Calculated properties

With LDA+U, we obtain for chromium on the titanium site (Cr_Ti) in cubic strontium titanate (space group Pm-3m) (1 of 8 replaced) a net spin moment of the cell of 2 μB and a largest spin moment on one atom of 2.322 μB.
Calculations on Cd2GeSiO6 (space group R3) with DFT-PBEsol (remark: doubtful) yield a hole mass (harmonic mean over directions) of 2.201 m_e.
With DFT-PBE, we obtain for TlCr2(100) surface (space group I4/mmm) (film thickness 7.6 Å) (remark: doubtful) a work function of 3.95 eV.
Calculations on NbSiC2(11-20) surface (space group R3m) (film thickness 4.8 Å) with DFT-PBE yield a density of states within about 0.2 eV of the Fermi level of 0.271 states/eV per atom.
Calculations on the (11-20) surface of Ti4CrFe2Ni (space group R3m) (4.2 Å film) with DFT-PBE (remark: doubtful) yield a density of states within about 0.2 eV of the Fermi level of 1.435 states/eV per atom.
With PET-OMat-S (machine-learned potential), we obtain for Zr4CAs4 (space group I4/mmm) (remark: without LO-TO splitting) a top optical phonon of 322 cm⁻¹.
Calculations on SnCu2Mg2Sb(100) surface (space group Pmn21) (film thickness 4.3 Å) with vdW-DF-cx yield a density of states within about 0.2 eV of the Fermi level of 0.360 states/eV per atom.
Calculations on a neutral W vacancy in WPt (space group P4/mmm) (32-atom cell) with DFT-PBE yield a density of states within about 0.4 eV of the Fermi level of 0.760 states/eV per atom.
Calculations on alpha-quartz silica(0001) surface (space group P3121) (film thickness 7.3 Å) with HSE06@PBE yield an electron affinity of 4.34 eV. As measured, SiO2 (phase not stated) has an electron affinity of 0.9 eV.
Calculations on AlCuCo2(001) surface (space group C2/c) (film thickness 8.3 Å) with EAM (force field) yield a surface energy of 1.53 J/m².
With DFT-PBE, we obtain for the (100) surface of rutile SnO2 (space group P42/mnm) (11.9 Å film) (remark: doubtful: it includes the strain energy of another functional's geometry) a surface energy of 1.04 J/m².
With MACE-MPA-0 (machine-learned potential), we obtain for GeSiN2O(100) surface (space group P21) (film thickness 9.6 Å) a surface energy of 1.59 J/m².
Calculations on niobium arsenide(110) surface (space group I41md) (film thickness 7.3 Å) with DFT-PBE yield a work function of 4.01 eV.
With DFT-r2SCAN, we obtain for MoW2Ta2 (space group Cm) a volume of 16.6 Å³ per atom.
With DFT (LDA), we obtain for a two-dimensional crystal of Sn3Ge5S4Se4 (space group Pm) (1-layer slab) a calculated band gap of 0.83 eV.
Calculations on CsCl-type FeTi(110) surface (film thickness 8.2 Å) with DFT (LDA) yield a density of states within about 0.2 eV of the Fermi level of 0.994 states/eV per atom.